[DFT (PBE)] GaAlSc4N6 in Cm, #8 (remark: doubtful: it includes the strain energy of another functional's geometry): energy of mixing from Sc2AlN3 and Sc2GaN3 in the Cmc21 structure = 2.270 meV/atom